crystal & space group & theory & result \\
\hline
Fe$_3$IrRh$_{12}$ & P4/mmm & DFT (r2SCAN) & states at Fermi level with spin-orbit coupling 0.91 per eV per atom; cohesive energy with spin-orbit coupling 5.29 eV/atom \\
CaGe$_2$Ir$_4$ & P4$_2$/mnm & DFT (r2SCAN) & elastic constant (C11) 256 GPa; elastic constant (C12) 179 GPa; elastic constant (C13) 139 GPa; elastic constant (C33) 365 GPa; elastic constant (C44) 71.3 GPa; elastic constant (C66) 135 GPa \\
AuPd$_3$Sn$_6$ & R-3m & DFT (r2SCAN) & plasma frequency 5.76 eV; rms Fermi velocity 9.39 ×10⁵ m/s; resistivity times mean free path 14.4 ×10⁻¹⁶ Ω m²; lowest plasma frequency 4.47 eV; highest plasma frequency 6.30 eV; resistivity times mean free path along best axis 12.1 ×10⁻¹⁶ Ω m² \\
Mg$_2$Zr$_7$ & P-31m & DFT (r2SCAN) & largest spin moment within a sphere 0.95 μB \\